| Compound | Space group | Theory | Remark | Energy of mixing from KH and CsH in the Fm-3m structure [meV/atom] |
|---|---|---|---|---|
| Cs₃KH₄ | Pm3̄m | PBEsol | doubtful: the cell and its end members may not have kept one structure | 24.69 |